First-principles data

We ran r2SCAN meta-GGA on BiRuY<sub>4</sub> (C2/c, No. 15) and found that its mean Bader charge (Y) is 1.22 e, its mean Bader charge (Ru) is -2.80 e and its mean Bader charge (Bi) is -2.06 e.
We ran r2SCAN meta-GGA on Ca2MgWN4 (Pmn21) and found that its mean Bader charge (Ca) is 1.49 e, its mean Bader charge (Mg) is 1.70 e, its mean Bader charge (W) is 2.41 e and its mean Bader charge (N) is -1.77 e.